First-principles data

crystal, symmetry, system, functional, remark, E_vac − EF [eV]
cubic NiAlGe, F-43m, "(110) surface plane, 9.9 Å thick", HSE06, -, 4.70
Zr6ZnSb2, P-62m, "(10-10) surface, 19.8 Å film", HSE06, -, 3.57
orthorhombic Ba3Ag5, Cmcm, "(010) surface plane, 11.6 Å thick", PBEsol, -, 2.17
orthorhombic Ge3C, Imm2, "(100) surface plane, 9.3 Å thick", HSE06, -, 4.79
cubic Mg3Ga, Pm-3m, "(111) surface plane, 12.5 Å thick", PBEsol, -, 3.79
monoclinic Hf2Ti2Se5Te3, Pm, "two-dimensional structure, 3L", vdW-DF-cx, -, 5.14
hexagonal Sc3NiGa3Ge2, P-62m, "(10-10) surface plane, 17.2 Å thick", PBEsol, -, 3.51
tetragonal Ti5RhCo4, P4/mmm, "(110) surface plane, 8.3 Å thick", r²SCAN, doubtful, 4.15